## one CH4 molecule on free-standing monolayer h-BN with a triangular 16-atom hole (ten B and six N) whose 12 rim atoms are replaced by O, physisorption site on the upper side (defect sides inequivalent after relaxation)
r²SCAN+rVV10 results
longest C–H bond, molecule: 1.090 Å
maximum displacement of the membrane atoms: 0.09 Å
net spin magnetisation: 0.00 μB